crystal; space group; case; functional; result
Ba1 Be1 O2; No. 63; Au_i; the study of a defect (r2SCAN, against HSE06's band edges); "defect formation energy E_f (EF at midgap, most favorable chemical potentials) 1.27 eV; E_f(Au_i) at EF = E_VBM + Eg/2 with μ_Au at its elemental value 1.27 eV"
Cd1 K1 S2 Se1 Y1; No. 160; P_S; the study of a defect (r2SCAN+rVV10, against HSE06's band edges, with one trapped carrier's self-interaction removed); defect formation energy E_f (EF at midgap, most favorable chemical potentials) 0.91 eV
B1 Be4 P1 S4; No. 160; Li_Be; the study of a defect (r2SCAN, against HSE06's band edges); defect formation energy E_f (EF at midgap, most favorable chemical potentials) 0.15 eV
zirconium dioxide; No. 137; Cu_i; the study of a defect (r2SCAN, against HSE06's band edges); "defect formation energy E_f (EF at midgap, most favorable chemical potentials) 2.88 eV; E_f(Cu_i) at EF = E_VBM + Eg/2 with μ_Cu at its elemental value 2.88 eV"
Mg1 P2 Sn1; No. 122; Li_Mg; the study of a defect (r2SCAN, against HSE06's band edges); defect formation energy E_f (EF at midgap, most favorable chemical potentials) 0.76 eV
Be1 S3 Zn2; No. 36; P_S; the study of a defect (r2SCAN, against HSE06's band edges, with one trapped carrier's self-interaction removed); defect formation energy E_f (EF at midgap, most favorable chemical potentials) 0.45 eV
AsI3; R-3; Ge on As's site; the study of a defect (r2SCAN+rVV10, against HSE06's band edges, with one trapped carrier's self-interaction removed); defect formation energy E_f (EF at midgap, most favorable chemical potentials) 0.04 eV
Cu2 S5 Si1 Zr1; No. 5; P_S; the study of a defect (r2SCAN, against HSE06's band edges); defect formation energy E_f (EF at midgap, most favorable chemical potentials) 0.91 eV